- ordered W₀.₅Mo₀.₅Ge (P3̄m1), (101̄0) surface plane, thickness t = 5.4 Å: PBEsol mean NN distance 2.589 angstrom, z_max − z_min of the slab's atomic positions 4.779 angstrom, minimum atomic pair distance r_min 2.577 angstrom
- MnFe2Ni3 (P2/m), (001) surface, 18.2 Å film: PBEsol mean NN distance 2.440 angstrom, z_max − z_min of the slab's atomic positions 16.32 angstrom, minimum atomic pair distance r_min 2.422 angstrom
- Cu2GaAlO4 (Pnnm), (001) surface, 5.8 Å film: PBEsol mean NN distance 1.829 angstrom, z_max − z_min of the slab's atomic positions 4.529 angstrom, minimum atomic pair distance r_min 1.765 angstrom
- CrTaO₄ (chromium tantalum oxide) (I4₁md), (110) surface plane, thickness t = 9.3 Å: PBEsol mean NN distance 1.900 angstrom, z_max − z_min of the slab's atomic positions 8.938 angstrom, minimum atomic pair distance r_min 1.860 angstrom
- AgCuAl intermetallic (R3m), (112̄0) surface plane, thickness t = 7.2 Å: PBE mean NN distance 2.553 angstrom, z_max − z_min of the slab's atomic positions 5.835 angstrom, minimum atomic pair distance r_min 2.426 angstrom
- CaF2-type AuIn₂, (110) surface plane, thickness t = 7.1 Å: PBE mean NN distance 2.877 angstrom, z_max − z_min of the slab's atomic positions 4.969 angstrom, minimum atomic pair distance r_min 2.840 angstrom
- AuAg₃ intermetallic, (111) surface slab, approximately 10 Å thick, with In on the outermost Ag sites: PBE mean NN distance 2.928 angstrom, out-of-plane distance between the outermost atoms 7.579 angstrom, distance from a substituted site to the nearest host atom in the film 2.932 angstrom
- WP2 (Cmc21), (010) surface, 5.6 Å film: PBE mean NN distance 2.319 angstrom, z_max − z_min of the slab's atomic positions 4.610 angstrom, minimum atomic pair distance r_min 2.240 angstrom
- L12 Cu3Au (Pm-3m), (111) surface, 6.6 Å film: PBE mean NN distance 2.629 angstrom, z_max − z_min of the slab's atomic positions 4.480 angstrom, minimum atomic pair distance r_min 2.601 angstrom
- Ga₂S₃ (gallium sulfide) (Imm2), (100) surface plane, thickness t = 5.4 Å: LDA mean NN distance 2.200 angstrom, z_max − z_min of the slab's atomic positions 5.820 angstrom, minimum atomic pair distance r_min 2.173 angstrom
- rock-salt NbC, (001) surface plane, thickness t = 6.7 Å: PBEsol mean NN distance 2.153 angstrom, z_max − z_min of the slab's atomic positions 4.587 angstrom, minimum atomic pair distance r_min 2.076 angstrom
- ordered InTe₀.₂₅Se₀.₂₅S₀.₅ (Cm), freestanding sheet, layer count 2: r2SCAN+D3(BJ) mean NN distance 2.583 angstrom, out-of-plane distance between the outermost atoms 14.20 angstrom, avg. interlayer spacing 8.604 angstrom
- NiAgCu₂ intermetallic (P3̄m1), (101̄0) surface plane, thickness t = 6.9 Å: PBE mean NN distance 2.507 angstrom, z_max − z_min of the slab's atomic positions 5.325 angstrom, minimum atomic pair distance r_min 2.424 angstrom
- VO₂ (vanadium oxide) (Pnma), (001) surface plane, thickness t = 4.2 Å: PBEsol mean NN distance 1.819 angstrom, z_max − z_min of the slab's atomic positions 2.772 angstrom, minimum atomic pair distance r_min 1.756 angstrom
- AlBN2 (P3m1), (11-20) surface, 10.0 Å film: r2SCAN mean NN distance 1.596 angstrom, z_max − z_min of the slab's atomic positions 8.850 angstrom, minimum atomic pair distance r_min 1.438 angstrom
- Ni3Cd2Sn2 (C2/m), (110) surface, 7.7 Å film: PBE mean NN distance 2.554 angstrom, z_max − z_min of the slab's atomic positions 6.827 angstrom, minimum atomic pair distance r_min 2.489 angstrom
- NiFe intermetallic (Cccm), (001) surface plane, thickness t = 6.2 Å: PBE mean NN distance 2.416 angstrom, z_max − z_min of the slab's atomic positions 4.831 angstrom, minimum atomic pair distance r_min 2.373 angstrom
- hexagonal WSi2 (P6222), (0001) surface, 11.0 Å film: r2SCAN mean NN distance 2.495 angstrom, z_max − z_min of the slab's atomic positions 8.939 angstrom, minimum atomic pair distance r_min 2.431 angstrom
- wurtzite AlAs (P63mc), (11-20) surface, 16.2 Å film: PBE mean NN distance 2.461 angstrom, z_max − z_min of the slab's atomic positions 14.57 angstrom, minimum atomic pair distance r_min 2.421 angstrom
- ordered Sb₂S₂.₅Se₀.₅ (Cm), freestanding sheet, layer count 2: PBE+D3(BJ) mean NN distance 2.699 angstrom, out-of-plane distance between the outermost atoms 15.81 angstrom, avg. interlayer spacing 9.166 angstrom
- ordered InP₀.₄As₀.₄Sb₀.₂ (I4̄m2), (100) surface plane, thickness t = 4.3 Å: LDA mean NN distance 2.532 angstrom, z_max − z_min of the slab's atomic positions 4.407 angstrom, minimum atomic pair distance r_min 2.457 angstrom
- HfTe₂ (hafnium telluride) (P3̄m1), freestanding sheet, layer count 5: PBE+D3(BJ) mean NN distance 2.874 angstrom, out-of-plane distance between the outermost atoms 30.02 angstrom, avg. interlayer spacing 6.604 angstrom
- FeB-type TiSi (Pnma), (100) surface, 13.1 Å film: PBE mean NN distance 2.469 angstrom, z_max − z_min of the slab's atomic positions 11.41 angstrom, minimum atomic pair distance r_min 2.383 angstrom
- chalcopyrite ZnSnAs₂, (110) surface plane, thickness t = 4.1 Å: PBEsol mean NN distance 2.465 angstrom, z_max − z_min of the slab's atomic positions 2.744 angstrom, minimum atomic pair distance r_min 2.404 angstrom